## unsupported (100) thin film of β-phase (C2/m) Ga2O3 with a thickness of 6 cation layers, indexed on a 12.2 × 3.0 × 5.8 Å cell, 2×1 cell, with 2 × (O replaced by 2 F) on each face per 35 Å² cell
r2SCAN+rVV10 results
remark: not checked against measurements
separation of cation layers 1 and 2 (layer 1 outermost, mean of the two faces): 2.988 Å
separation of cation layers 2 and 3 (layer 1 outermost, mean of the two faces): 2.970 Å
separation of cation layers 3 and 4 (layer 1 outermost, mean of the two faces): 2.970 Å

## reaction Rh(EtCp)* → Rh(cyclo[C(CHCH3)CHCHCHCH])* + H* on Rh(111)
harmonic transition-state theory on rev-vdW-DF2 results
remark: this method missed its lab check on barriers
log10 k_fwd (s⁻¹) at 200 °C: 5.4
log10 k_fwd (s⁻¹) at 300 °C: 6.6
log10 k_fwd (s⁻¹) at 400 °C: 7.5
log10 of the reverse rate coefficient in s⁻¹ per surface site at 300 °C, for unit coverages of the reacting species: 4.0

## Be/F co-substituted TiO2 (α-PbO2 type, 8 f.u., 1 Be replacing Ti and 2 F replacing O), lowest-energy configuration found, zero stress
r2SCAN+rVV10 results
remark: this method missed its lab check; the α-PbO2-type cell is partly reconstructed; these methods wrongly put other TiO2 phases below rutile; the α-PbO2-type cell's phonons weren't tested
E − E_rutile: -15.1 meV per formula unit

## Si_Ni substitutional defect at the Σ11 (113) symmetric [1-10]-tilt grain boundary in fluorite NiSi2, antisite coverage of 1 atom per 0.72 nm²
RPBE results
remark: not checked against measurements
E_seg(free surface) − E_seg(interface) per antisite atom in the Rice-Wang model, with E_seg negative if bound and the most stable site on either fracture surface: -0.93 eV

## gaseous SiF(OH)3⁺, doublet, cation of: fluorotrihydroxysilane
ωB97X-D3(BJ) results
E_ZPE: 1.234 eV
harmonic wavenumber of the lowest-frequency vibration: 174 cm-1
highest normal-mode frequency (harmonic): 3888 cm-1

## 4H-SiC in P63mc, As on C's site, 4H polytype, hexagonal (h) C site, charge +1, no free-carrier scattering, averaged over directions
PBEsol (partly with r2SCAN force constants) + T-matrix and Boltzmann transport results
remark: the same calculation in r2SCAN missed its lab check on dopants that give free carriers; the defect's scattering is probably a little low
κ_lat(300 K) at a defect concentration of 1×10¹⁷ cm⁻³: 422 W m⁻¹ K⁻¹
lattice thermal conductivity κL (300 K, 1e18 defects/cm³): 400 W m⁻¹ K⁻¹
κL at 300 K with 1 × 10¹⁹ defects/cm³: 315 W m⁻¹ K⁻¹
kph (300 K, defect conc. 1e20 cm⁻³): 174 W m⁻¹ K⁻¹

## Cu in Fm-3m, Si on Cu's site
LAK + defect scattering theory results
residual resistivity per atomic percent in the dilute limit: 3.76 μΩ cm per at.%

## the gas-phase dissociative electron attachment e⁻ + Ir(C2H4)(CO) → Ir(CO)⁻ + C2H4
PBE0-D3(BJ)//ωB97X-D3(BJ) results
remark: not checked against measurements; includes a large, rough spin-orbit shift
thermochemical threshold at 0 K: 0.57 eV

## carbon-doped oxide (SiCOH) with two CH3 for every three Si (amorphous Si27C18O45H54 model), reaction Si-O + HCl → Si-Cl + H-O of one molecule with one Si-O bond, at a typical Si–O–Si linkage of 150°, breaking bond 1.62 Å, target Si bonded to 3 O and 1 C, leaving O to 2 Si
PBE0-D3(BJ) on r2SCAN+rVV10 geometries results
remark: the same calculation in r2SCAN+rVV10 missed its lab check on reaction energies; the glass is a bond-switching model
energy of the product minus that of the free molecule plus the empty glass: 0.48 eV

## non-crystalline In–Ga–Zn oxide with [In]:[Ga]:[Zn] = 3:2:1, Ga atom (bonded to 4 O at 1.79 to 1.90 Å) (the higher in coupling of 2 such), undefected host, quenched structure no. 1
HSE06 on r2SCAN geometries results
remark: such values missed their lab check; a learned potential made the glass
⁷¹Ga quadrupolar coupling constant C_Q: 17.4 MHz

## amorphous SiO2 surface with an OH density of 4.1 nm⁻², reaction O-H* + MoCl5 → O-MoCl4* + HCl at a full inhibitor layer of butylphosphonic acid (bound by BuPO3H2 + OH* → PC4H10O3* + H2O; 3.4 per nm²), less one molecule per cell,, 1.45 nm² periodic slab model
HSE06-D3(BJ)//r2SCAN+rVV10 results
remark: not checked against measurements; one patch of a glass that a learned potential made; the separated products may be too high; the slab has a lower form
reaction energy including product desorption, relative to the separated reactants: -0.75 eV

## HNMe2 adsorbed on amorphous Al2O3 with 7.2 F per nm², not dissociated, surface concentration 0.90E14 cm-2
rev-vdW-DF2//r2SCAN+rVV10 results
remark: not checked against measurements; one small patch, and a learned potential made the glass; the surface is metastable, as it has a lower form
adsorbate binding energy Eb (more negative = stronger binding): -1.93 eV

## Si-Si oxidation in Si(SiH3)(SnH3)(OH)-SiH3 (SiGeSn model cluster) by H2O2(aq), oxidation in a single elementary step, 1 molar etchant, 3 more waters included explicitly
ωB97M-V/SMD//B3LYP-D4 results
remark: this method missed its lab check; the change with temperature is unreliable; a lower path may exist; probably too high, as this functional overestimates saddles with a long O-O bond
largest free energy barrier at 80 °C measured from the reactants or any preceding minimum: 151.8 kJ mol⁻¹
log10 of the per-bond transition state theory rate in s⁻¹ at 80 °C in 1 M etchant: -9.6

## gaseous HfOBr2, name: dibromooxohafnium
ωB97M-V//ωB97X-D3(BJ) results
E(cation, optimized) − E(cation, neutral geometry): -0.66 eV
change in anion energy upon geometry optimization from the neutral structure: -0.07 eV

## the gas-phase ion-pair formation e⁻ + TiH2F → TiHF⁺ + H⁻ + e⁻
r2SCAN-D4//ωB97X-D3(BJ) results
remark: not checked against measurements
thermochemical threshold at 0 K: 9.61 eV

## gas-phase reaction MoCp2H2 + H2 → MoCpH3 + CpH
PBE0-D3(BJ) results
remark: not checked against measurements; the saddle lies below the separated products; the products need a change of spin; oxidative addition wasn't searched
ΔH‡ (298 K), one step, relative to separated reactants: 207.2 kJ mol⁻¹
ΔS‡ (298 K, 1 bar), one step, relative to separated reactants: -105 J/(mol K)

## gaseous TaCp(CO)4, 10 Pa partial pressure, N2 buffer gas at 100 Pa
unimolecular rate theory on CCSD(T)//PBE0-D3(BJ) results
remark: the same calculation in ωB97M-V missed its lab check on main-group rates; the fastest channel needs a change of spin, so may be far slower; a ground state's spin is unsure
log10 of the upper limit to the total single-step unimolecular decomposition rate in s⁻¹ at 100 °C: -9.3
log10 of the upper limit to the total single-step unimolecular decomposition rate in s⁻¹ at 200 °C: -3.4
log10 of the upper limit to the total single-step unimolecular decomposition rate in s⁻¹ at 300 °C: 0.4
log10 of the upper limit to the total single-step unimolecular decomposition rate in s⁻¹ at 400 °C: 3.1
temperature where the upper bound to the summed rate of one-step unimolecular decomposition pathways equals 0.01 s⁻¹: 230 °C

## clean surface of amorphous InGaZnO4 following hydrogen adsorption to a coverage of 6.9 atoms/nm², in-plane supercell area: 1.16 nm2
r2SCAN+rVV10 results
remark: a rebuilt layer, which a real surface needn't reach; one patch of a glass that a learned potential made
mean atoms-in-molecules (AIM) charge by Bader partitioning for added H with O coordination number 1: 0.61 e
d_H-O (avg.), added H bound to 1 O: 0.983 Å

## CaF2-type CoSi2, substitutional B impurity at the Si site
DFT-r2SCAN results
remark: not checked against measurements
relaxation volume: -5.4 Å3
formation energy sensitivity to equibiaxial tensile strain in the (001) plane, ∂E_form/∂ε: 53 meV/%
strain derivative of the defect formation energy under uniaxial tension along [100]: 17 meV/%

## Ru(CO) adsorbed on Ru(0001) precovered with 11.8 O per nm², 1.02 nm² cell
rev-vdW-DF2 results
net Bader charge of the adsorbate: 0.74 e
adsorbate-induced work function change: -0.28 eV
highest-frequency harmonic mode of the adsorbate: 1979 cm-1

## a single Cu adatom on bare WC(0001), ending in W
rev-vdW-DF2 results
remark: the same calculation in r2SCAN+rVV10 missed its lab check on metal adatoms
adatom adsorption energy E_ads (gas-phase atom as zero, negative if bound): -3.391 eV

## shorted thin-film capacitor of wurtzite-structured GaN(0001) with Ta-terminated TaC(111) as top and bottom electrodes, slab spanning 8 cation planes, NaCl-structure TaC constrained to the film's in-plane lattice, one domain
RPBE on r2SCAN+rVV10 geometries results
remark: not checked against measurements; an interface reacted; a band edge is near the Fermi level in r2SCAN+rVV10, so carriers may spill into the film
out-of-plane E-field in the film (negative if depolarizing): -1.9 MV/cm

## polar orthorhombic HfO2 (S.G. 29, Pca21), 4.69% O site vacancies, uncompensated, no applied stress, Hf32O61 model cell, single-domain crystal, axis convention: 1 the longest axis, 3 parallel to P on the fluorite-referenced branch
DFT-HSE06 results
remark: not checked against measurements
piezoelectric modulus d33: -3.0 pm/V
piezoelectric modulus d31: -2.8 pm/V
piezoelectric modulus d32: -1.4 pm/V
piezoelectric modulus d15: -2.4 pm/V
piezoelectric modulus d24: 5.8 pm/V
thin-film piezoelectric coefficient d33,f along c, substrate-clamped: -4.22 pm/V

## the gas-phase dissociative electron attachment e⁻ + GaFCl2 → GaFCl + Cl⁻
ωB97M-V//ωB97X-D3(BJ) results
remark: not checked against measurements
thermochemical threshold at 0 K: 0.52 eV

## gas-phase dissociative electron attachment e⁻ + WF5(SMe) → WF5 + SMe⁻
PBE0-D3(BJ)//ωB97X-D3(BJ) results
remark: not checked against measurements
thermochemical threshold at 0 K: 0.65 eV

## V_O centre in the near-interface region of the Al2O3/4H-SiC(0001) system, 5.3 Å into the amorphous Al2O3 from interface 2, the C face, (000-1), of 4H-SiC against Al2O3, at a site bonded to 3 Al, Fermi level at the VBM of 4H-SiC, against O2 molecules
DFT-HSE06 results
remark: one site in one model; not converged with the cell's size; not checked against measurements
formation energy of the defect with charge q = 0: 6.47 eV

## SiMe3Cl adsorbed on fluorinated monoclinic HfO2(-111), with 18.3 F per nm², not dissociated, surface concentration 0.76E14 cm-2
r2SCAN+rVV10 results
remark: not checked against measurements; the surface is metastable, as it has a lower form; a bond of the surface opens
adsorbate binding energy Eb (more negative = stronger binding): -0.69 eV

## a single Ir adatom on Ir(111) with Pt in a quarter of its top layer
DFT-PBEsol results
remark: not checked against measurements; the added element's arrangement is assumed
ΔE_hop, easy direction: 0.920 eV

## a regular Al-O bond near the interface of amorphous Al2O3 on bixbyite In2O3(001), 0.4 Å into the amorphous Al2O3 from interface 1, total charge 0, reaction: Al-O + H2 → Al-H + H-O
RPBE results
remark: one path at one site in one model; the bonds that change differ from those named; not checked against measurements
forward activation energy: 1.09 eV
energy of the transition state relative to the final state: 0.15 eV
reaction energy (negative = exothermic): 0.94 eV

## orthorhombic titanium silicide (TiSi2) in Cmcm, O interstitial defect, energetically preferred site, O with 2 Si and 2 Ti neighbors
DFT-r2SCAN results
Bader charge on O: -1.71 e
Bader atomic volume of oxygen: 9.9 Å3

## Cu diffusion in bulk fcc Al
DFT-r2SCAN results
remark: this method missed its lab check
migration barrier of the Cu_Al–V_Al complex: 0.65 eV

## cubic AsB, substitutional S impurity at the As site
DFT-r2SCAN results
nearest-neighbour S–B distance, charge state 0: 1.94 Å
displacement of S from the lattice site in charge state 0: 0.18 Å